{"formula": "InRb2CsBrCl3", "sg": "Pm", "xc": "LDA", "remark": "doubtful: the cell and its end members may not have kept one structure", "energy of mixing ΔE_mix (reference states: CsRb2InBr4 and CsRb2InCl4, both in space group P2/m) [meV/atom]": 7.132}